At the r2SCAN on HSE06 geometries level, the V<sub>N</sub>-Y<sub>Al</sub> complex in 2H-AlN (charge -2, spin 1/2, about Cs symmetry, nucleus: N with 4 Al at 1.84 to 1.97 Å, 3.73 Å from the atom with the most spin, mean of 2 alike) shows a ¹⁴N nuclear quadrupole coupling constant of -0.24 MHz and a Voronoi spin population of the atom of 0.008 electrons.